Computed values

MACE-MPA-0 (machine-learned potential) predicts that SnZn3O4 (P4/mmm) has a ΔE$_f$ of -1.2 eV atom⁻¹.